Calculated properties

Task: estimate the scalar-relativistic CCSD(T) result for a free pair of neutral hafnium and thallium atoms (lowest electronic state found, head-on collision, by centre-of-mass energy) (remark: not checked against measurements; lacks spin-orbit coupling, which matters here).
Answer: minimum internuclear distance at a collision energy of 1 eV 2.220 Å, minimum internuclear distance at a collision energy of 3 eV 2.082 Å, minimum internuclear distance at a collision energy of 10 eV 1.846 Å and minimum internuclear distance at a collision energy of 100 eV 1.274 Å

Q: What does scalar-relativistic PBE0 give for an isolated pair of neutral Re and Ir atoms (lowest electronic state found, head-on collision, by centre-of-mass energy) (remark: not checked against measurements; lacks spin-orbit coupling, which matters here)?
A: The minimum internuclear distance at a collision energy of 1 eV is 1.776 Å, the minimum internuclear distance at a collision energy of 3 eV is 1.717 Å, the minimum internuclear distance at a collision energy of 10 eV is 1.597 Å, the minimum internuclear distance at a collision energy of 30 eV is 1.432 Å and the minimum internuclear distance at a collision energy of 100 eV is 1.211 Å.

Q: What does scalar-relativistic PBE0 give for a free pair of neutral rhenium and thallium atoms (lowest electronic state found, head-on collision, by centre-of-mass energy) (remark: not checked against measurements; lacks spin-orbit coupling, which matters here)?
A: The minimum internuclear distance at a collision energy of 1 eV is 2.210 Å, the minimum internuclear distance at a collision energy of 3 eV is 2.062 Å, the minimum internuclear distance at a collision energy of 10 eV is 1.836 Å, the minimum internuclear distance at a collision energy of 30 eV is 1.585 Å and the minimum internuclear distance at a collision energy of 100 eV is 1.287 Å.

Task: estimate the scalar-relativistic ωB97M-V result for a free pair of neutral tantalum and mercury atoms (lowest electronic state found, head-on collision, by centre-of-mass energy) (remark: not checked against measurements).
Answer: minimum internuclear distance at a collision energy of 300 eV 1.015 Å, minimum internuclear distance at a collision energy of 1000 eV 0.775 Å and minimum internuclear distance at a collision energy of 3000 eV 0.586 Å

Task: estimate the scalar-relativistic CCSD(T) result for a free pair of neutral lutetium and rhenium atoms (lowest electronic state found, head-on collision, by centre-of-mass energy) (remark: not checked against measurements).
Answer: minimum internuclear distance at a collision energy of 300 eV 0.972 Å

Task: estimate the scalar-relativistic CCSD(T) result for a free pair of neutral iron and zirconium atoms (lowest electronic state found, head-on collision, by centre-of-mass energy) (remark: not checked against measurements).
Answer: minimum internuclear distance at a collision energy of 100 eV 0.989 Å, minimum internuclear distance at a collision energy of 300 eV 0.794 Å, minimum internuclear distance at a collision energy of 1000 eV 0.591 Å and minimum internuclear distance at a collision energy of 3000 eV 0.4102 Å

Task: estimate the scalar-relativistic CCSD(T) result for an isolated pair of neutral Sc and Fe atoms (lowest electronic state found, head-on collision, by centre-of-mass energy) (remark: not checked against measurements; less sure, as one determinant describes the pair poorly).
Answer: minimum internuclear distance at a collision energy of 1 eV 1.556 Å

Task: estimate the scalar-relativistic CCSD(T) result for a free pair of neutral rhenium and osmium atoms (lowest electronic state found, head-on collision, by centre-of-mass energy) (remark: not checked against measurements; lacks spin-orbit coupling, which matters here; less sure, as one determinant describes the pair poorly).
Answer: minimum internuclear distance at a collision energy of 1 eV 1.753 Å and minimum internuclear distance at a collision energy of 3 eV 1.698 Å